When a Si DB backed by three N atoms near the interface of Si3N4 with the polar faces of GaN (1.0 Å into the amorphous Si3N4 from interface 2, the N face, (000-1), of GaN against Si3N4, total charge 0, reaction: Si-H + HF → Si-F + H2) is calculated with DFT (r2SCAN) (remark: one path at one site in one model; only H's modes are counted; not checked against measurements), the ZPE correction to the forward barrier (H) is -0.087 eV, the ZPE(TS) − ZPE(initial state), D isotope is -0.062 eV, the zero-point vibrational energy correction to the reverse activation barrier, ordinary hydrogen (¹H) is -0.033 eV, the ZPE(transition state) − ZPE(final state) for deuterium is -0.023 eV, the ZPE correction to the reaction energy (H) is -0.055 eV and the ΔZPE of reaction for D is -0.039 eV.